DFT results

Task: estimate the r2SCAN+rVV10 result for an unsupported (101) nanosheet comprising 3 cationic layers of orthorhombic Pca21-ZrO$_{2}$ (c as the polar axis, unpassivated, surface polarity assigned as cleaved) (remark: not checked against measurements; the film left that phase as it relaxed, and what it became depends on the search).
Answer: avg. O bond length (O CN = 2, positive polar face) 2.00 angstrom, average Bader charge of 2-fold coordinated O on the positive polar surface -1.24 e, avg. O bond length (O CN = 3, positive polar face) 2.15 angstrom and average Bader charge of 3-fold coordinated O on the positive polar surface -1.33 e

Task: estimate the DFT (r2SCAN) result for Cl substituting for Si at the coincidence interface of B20 CoSi(001) with Ta-terminated WC-type TaN(0001) (interfacial solute density of one atom per 1.54 nm², 8:21 surface cells in coincidence at 0°, TaN side strained by -0.5% and -1.5%) (remark: not checked against measurements; an idealized interface, with no sites tried inside the TaN; the host has moments that may be an artifact; the interface was relaxed in a higher electronic state; the conductor would break within itself first).
Answer: free-surface segregation energy from a substitutional site in bulk CoSi (negative if bound), solute on the CoSi fracture surface -5.41 eV

Task: estimate the RPBE//rev-vdW-DF2 result for atomic I adsorbed on Si-terminated C54-TiSi2(111) (remark: the same calculation in rev-vdW-DF2 missed its lab check).
Answer: E$_{ad}$ (negative = bound) -1.97 eV and formation energy relative to HI(g) and H$_{2}$(g) -0.93 eV

Q: What does ωB97M-V/SMD//B3LYP-D4 with no outer waters give for the aqueous [Au(C$_{3}$H$_{4}$N$_{2}$)(H$_{2}$O)]⁺ ion (linear, singlet, ligand bound by 1 ring N, protonated at ring N; ligand, in any protonation state: pyrazole)?
A: The Au partial atomic charge (IAO) is 0.55 e, the intrinsic atomic orbital charge on the pyrazole ligand is 0.27 e, the q$_{IAO}$(H2O ligand) is 0.18 e and the maximum hydrogen IAO charge is 0.455 e.

Task: estimate the HSE06 (partly with r2SCAN force constants) + T-matrix and Boltzmann transport result for a substitutional palladium dopant ($\mathrm{Pd_{C}}$) in carbon (C) in Fd$\bar{3}$m (charge state -1, 3 unpaired electrons, free-carrier scattering neglected, defect concentration 1 × 10²⁰ cm⁻³) (remark: the same calculation in r2SCAN missed its lab check on dopants that give free carriers; leaves out scattering by the defect's spin or reorientation; from a small supercell, whose images affect the defect strongly).
Answer: mean defect-induced phonon scattering rate at 4 THz 11 ns⁻¹, mean defect-induced phonon scattering rate at 6 THz 980 ns⁻¹, mean defect-induced phonon scattering rate at 8 THz 55 ns⁻¹, mean defect-induced phonon scattering rate at 12 THz 46 ns⁻¹, mean defect-induced phonon scattering rate at 16 THz 110 ns⁻¹ and mean defect-induced phonon scattering rate at 24 THz 120 ns⁻¹

Q: What does B2GP-PLYP-D3(BJ)//ωB97X-D3(BJ) give for the dissociation of SeOBr$_{2}$ into SeOBr and Br in the gas phase (remark: not checked against measurements)?
A: The D_0 is 1.70 eV.

Q: What does ωB97X-D3(BJ) give for gaseous GeFCl⁻ (doublet, anion of: chlorofluorogermylene)?
A: The vibrational wavenumber in the harmonic approximation (mode 1 out of 3, lowest first) is 172 cm-1, the vibrational wavenumber in the harmonic approximation (mode 2 out of 3, lowest first) is 293 cm-1 and the vibrational wavenumber in the harmonic approximation (mode 3 out of 3, lowest first) is 547 cm-1.

Q: What does DFT (r2SCAN) give for magnesium interstitial at the extrinsic Frank partial in silicon (Si) in Fd$\bar{3}$m (Burgers vector 1/3⟨111⟩, line along ⟨110⟩, fault plane (111), core structure: 5/7 ring, with every atom fourfold, one defect per 15.4 Å of line)?
A: The shortest interatomic distance to Mg at the core in charge state 0 is 2.55 angstrom, the net atomic charge of Mg at the dislocation core from Löwdin population analysis, charge state 0 is 1.41 e, the lowest-energy site to core center distance (q = 0) is 3.1 angstrom and the ΔV/V (Voronoi) of its most favorable site in the clean core (q = 0) is 4.2 %.

Task: estimate the DFT (PBEsol) result for orthorhombic copper germanium selenide (DFT-r2SCAN optimised structure, a$_{0}$ < c$_{0}$ < b$_{0}$) (remark: it has a gap, or nearly one, in some functional, so may be no metal).
Answer: specific Sharvin conductance, (001) plane 0.0700 ×10¹⁵ S/m², specific Sharvin conductance, (100) plane 0.101 ×10¹⁵ S/m², specific Sharvin conductance, (010) plane 0.0442 ×10¹⁵ S/m², specific Sharvin conductance, (110) plane 0.0975 ×10¹⁵ S/m², specific Sharvin conductance, (101) plane 0.0948 ×10¹⁵ S/m² and specific Sharvin conductance, (011) plane 0.0665 ×10¹⁵ S/m²

Task: estimate the r2SCAN+rVV10 with HSE06 band edges result for cobalt in an interstitial position ($\mathrm{Co_{i}}$) in 2H-tungsten diselenide (remark: a lower state may be missing; a charge may not be stable).
Answer: ZPL energy for hole capture by the 0 charge state 0.79 eV, E$_{rel}$ (h⁺ capture at q = 0) 0.17 eV, avg. phonon energy (h⁺ capture at q = 0) 29 meV, lower bound on the electron–phonon coupling strength (Huang–Rhys S) for hole capture at defect charge 0 5.8, crossing-point barrier for nonradiative multiphonon hole capture by the center in charge state 0 0.57 eV and free-to-bound emission linewidth at room temperature (hole capture in charge state 0) 0.23 eV

Task: estimate the ωB97M-V//ωB97X-D3(BJ) result for the gas-phase reaction H2O + Si(NH2)4 → NH3 + Si(OH)(NH2)3 (second reactant: a molecular model of an amino group; surface modeled: silicon nitride) (remark: not checked against measurements).
Answer: ΔH‡ (298 K, singlet path, vs. separated reactants) 71.2 kJ/mol

Q: What does DFT (r2SCAN) give for SrCu2Ga in R-3m (remark: not checked against measurements)?
A: The area fraction of open FS sheets is 96 % and the contribution of closed electron sheets to the total Fermi surface area is 3 %.

Q: What does harmonic transition-state theory on rev-vdW-DF2 give for CNH_ads → NH_ads + C$_{ads}$ on Ni$_{2}$Si(100) (δ phase, Ni surface termination, Miller indices for b < a < c) (remark: this method missed its lab check on barriers)?
A: The log₁₀ of the forward rate constant k$_{f}$ (s⁻¹) at 200 °C is -6.4, the log₁₀ of the forward rate constant k$_{f}$ (s⁻¹) at 300 °C is -3.1, the log₁₀ of the forward rate constant k$_{f}$ (s⁻¹) at 400 °C is -0.7 and the log10(k$_{rev}$/s⁻¹) at 300 °C, per site at unit coverages is 4.3.

Task: estimate the PBE0-D3(BJ)//ωB97X-D3(BJ) result for the appearance of Br⁺ from gaseous AlBr$_{3}$(CO) under electron impact (co-products: AlBr$_{2}$(CO) + 2 e⁻) (remark: not checked against measurements).
Answer: thermochemical threshold at 0 K 15.86 eV

Q: What does HSE06 ΔSCF on r2SCAN geometries give for the carbon-aluminum pair ($\mathrm{C_{O}}$–$\mathrm{Al_{Si}}$) in alpha-quartz silicon dioxide (charge +1, atom: Al with 3 O at 1.67 to 1.93 Å and 1 C at 2.00 Å, part of the defect) (remark: such values missed their lab check, which had only other elements)?
A: The ΔE$_{B}$(Al 2p) relative to Al_Si (q = -1) is 2.81 eV.

Task: estimate the r2SCAN with semicore states result for an O atom (bonded to 3 Ga at 1.86 to 1.89 Å) in amorphous InGaZnO4 of low density (5.53 g/cm³) (defect-free, quenched sample 6) (remark: such values missed their lab check; a learned potential made the glass).
Answer: ¹⁷O quadrupole coupling constant (C_Q) 5.55 MHz

Q: What does optB88-vdW//rev-vdW-DF2 give for the reaction Ir(CH2CHCH2)* → Ir(CH2CHCH)* + H* on Ir(111) (remark: the same calculation in rev-vdW-DF2 missed its lab check)?
A: The transition-state energy relative to the adsorbed reactant is 0.98 eV.

Task: estimate the r2SCAN+rVV10 result for rearranged NH$_{2}$/NH-terminated amorphous Si$_{3}$N$_{4}$ after adsorption of 0.9 HF/nm² (1.16 nm² surface cell) (remark: a rebuilt layer, which a real surface needn't reach; from a provisional projection; one patch of a glass that a learned potential made).
Answer: back-bond strength as mean ICOHP before modification, N–Si bonds that stay intact at surface N bonding to 1 added H -8.20 eV and average N-Si back-bond ICOHP after surface modification (unbroken bonds, surface N with 1 added H) -8.57 eV

Q: What does B2GP-PLYP-D3(BJ)//ωB97X-D3(BJ) give for dissociative ionization of gas-phase VO$_{2}$F by electron impact to give VOF⁺ + O + 2e⁻ (remark: not checked against measurements)?
A: The thermochemical threshold at 0 K is 14.77 eV.

Task: estimate the rev-vdW-DF2 result for the reaction MoCp(NO)* → Mo(NO)* + (Cp)* on Mo(321) (remark: this method missed its lab check; DFT didn't follow the whole path).
Answer: transition-state energy relative to the adsorbed reactant 0.93 eV

Q: What does CCSD(T)//ωB97X-D3(BJ) give for gaseous C2F3I (name: trifluoroiodoethylene) (remark: not checked against measurements)?
A: The adiabatic electron affinity (EA_a) is 0.95 eV and the vertical photodetachment energy of the anion is 2.43 eV.

Q: What does hybrid DFT (HSE06) give for antimony incorporated on the aluminum sublattice ($\mathrm{Sb_{Al}}$) in alpha-aluminium oxide in R$\bar{3}$c (μ$_{tot}$(q = -3) = 1 μB, μ$_{tot}$(q = -4) = 0 μB, q = -3 in a metastable atomic configuration) (remark: one charge is never the lowest (negative U); an unsure charge correction; such energies were too low in their lab check)?
A: The vertical optical ionization energy, electron to the conduction band, initial charge state -4 is 2.36 eV and the vertical emission energy for radiative capture of a hole by the defect in charge state -4 is 5.76 eV.

Task: estimate the RPBE on r2SCAN geometries result for Cu-site Ca at the (111) ISF in copper (Cu) in Fm$\bar{3}$m (remark: not checked against measurements).
Answer: ΔE$_{seg}$ (site adjacent to the fault plane, nearest position, negative = segregation favored) -0.068 eV

Task: estimate the transition-state theory with Eckart tunneling on r2SCAN-D4//ωB97X-D3(BJ) result for the gas-phase oxygen transfer Ru(dmbd)(CO)2 + N2O → RuO(dmbd)(CO)2 + N2 (dmbd: 2,3-dimethylbutadiene) (remark: the same calculation in ωB97M-V missed its lab check on rates; spin-contaminated; part of the path wasn't followed, so the barrier may be higher).
Answer: log10 of the high-pressure-limit rate constant (cm³ molecule⁻¹ s⁻¹) at 100 °C -23.5, log10 of the high-pressure-limit rate constant (cm³ molecule⁻¹ s⁻¹) at 200 °C -21.4, log10 of the high-pressure-limit rate constant (cm³ molecule⁻¹ s⁻¹) at 300 °C -20.1 and log10 of the high-pressure-limit rate constant (cm³ molecule⁻¹ s⁻¹) at 400 °C -19.1

Task: estimate the r2SCAN on r2SCAN+rVV10 geometries result for an N atom (in C2H6NSi; bonded to 2 C and Si) of reacted SiH3(NMe2) (split into C2H6NSi (on Ru) and 3 × H (on Ru)) on bare (0001)-oriented ruthenium surface (surface concentration Γ = 0.99 nm⁻²) (remark: other products may be lower).
Answer: net Bader charge of the nitrogen atom in the ground state -1.58 e, Bader charge of N with the core hole (hole charge included) -1.35 e and extra electrons in the adsorbate's Bader volumes with the core hole relative to the ground state (overestimate of charge transfer) 0.75

Task: estimate the RPBE-D3//r2SCAN+rVV10 result for CHF$_{3}$(ads) on surface-fluorinated wurtzite-structure ZnO(10$\bar{1}$0) with 11.9 F per 100 Å² (0.75 intact molecules per nm²) (remark: not checked against measurements; the surface is metastable, as it has a lower form).
Answer: energy of adsorption, negative when adsorption is favorable -0.16 eV

Task: estimate the DFT (r2SCAN) result for a suspended (111)-oriented film, 0.31 nm in thickness, of cobalt disilicide (CoSi$_{2}$) in Fm$\bar{3}$m (3 atomic layers, Si termination top and bottom, bulk-truncated d$_{12}$(Si–Co) = 0.77 Å) (remark: not checked against measurements).
Answer: formation energy per atom relative to the parent bulk crystal at 0 K 0.788 eV atom⁻¹ and effective surface energy γ$_{eff}$ at 0 K (excess energy per nominal area) 1.55 J m⁻²

Q: What does LDA on r2SCAN+rVV10 geometries give for a wurtzite Al$_{0.67}$Sc$_{0.33}$N(0001) film sandwiched between two Mo(110) electrodes under short-circuit boundary conditions (single-domain ordered alloy film of 8 cation planes, less abundant cation in zigzag chains, atomically sharp contacts to bcc molybdenum strained to the film) (remark: not checked against measurements)?
A: The electric field in the film perpendicular to the interfaces (positive in the polarisation direction) is 1.8 MV/cm.

Q: What does LAK + Boltzmann transport with a constant mean free path give for C15b AuBe$_{5}$ (crystal structure from r2SCAN) (remark: the same calculation in r2SCAN missed its lab check)?
A: The ordinary Hall coefficient for ω$_{cτ}$ ≪ 1 at 295 K (R$_{H}$ < 0 for electrons) is -1.43 ×10⁻¹⁰ m³/C.

Q: What does binary-encounter-Bethe (BEB) theory on Hartree-Fock orbitals with an ωB97M-V threshold give for gaseous Rh(thd) (name: (2,2,6,6-tetramethyl-3,5-heptanedionato)rhodium) (remark: not checked against measurements; Hartree-Fock's electronic state may differ from DFT's; a ground state's spin is unsure; spin-contaminated)?
A: The σ$_{max}$ (total electron-impact ionization) is 35.8 Å² and the electron energy at the peak of the ionisation cross section is 78 eV.

Q: What does ωB97M-V//r2SCAN+rVV10 give for the reaction Ti(OCH3)3* + CH3OH(g) → Ti(OCH3)4* + H* (on O) at a top Ti atom (originally bonded to 5 O) on bare rutile-phase TiO$_{2}$(110) slab (1.15 nm² surface cell) (remark: not checked against measurements; a state may be metastable; sensitive to the slab's thickness)?
A: The reaction energy of the ligand uptake step is -0.81 eV.

Q: What does rev-vdW-DF2 with spin-orbit coupling give for 3L MoS$_{2}$ (AbA CaC AbA) (site letters run upward, cations lowercase and anions uppercase, doped between two symmetric gate electrodes, Fermi statistics at 300 K, nuclei fixed) (remark: not checked against measurements)?
A: The proportion of carriers residing in layer 1 from the bottom for a total sheet hole density of 3×10¹³ cm⁻² is 0.25, the proportion of carriers residing in layer 2 from the bottom for a total sheet hole density of 3×10¹³ cm⁻² is 0.50, the proportion of carriers residing in layer 3 from the bottom for a total sheet hole density of 3×10¹³ cm⁻² is 0.25, the proportion of carriers residing in layer 1 from the bottom for a total sheet hole density of 1×10¹³ cm⁻² is 0.23, the proportion of carriers residing in layer 2 from the bottom for a total sheet hole density of 1×10¹³ cm⁻² is 0.54 and the proportion of carriers residing in layer 3 from the bottom for a total sheet hole density of 1×10¹³ cm⁻² is 0.23.